DFT results

crystal  space group  functional  energy below which phonons contribute half of the electrical resistivity at 77 K [meV]
CuGaPt6  Fm-3m, no. 225  PBEsol + SOC  10